Computed values

- process AsHF(g) + e⁻ → AsF(g) + H⁺(g) + 2e⁻: r2SCAN-D4//ωB97X-D3(BJ) (remark: not checked against measurements) thermochemical threshold at 0 K 16.38 eV